DFT results

With PBEsol, we obtain for Ti2TaMn3 in P4/mmm (remark: without LO-TO splitting) a highest-frequency Γ mode without LO–TO splitting of 330 cm^-1. Calculations on MgTi4Rh5 in P4/mmm with PBEsol (remark: without LO-TO splitting) yield a highest-frequency Γ mode without LO–TO splitting of 335 cm^-1.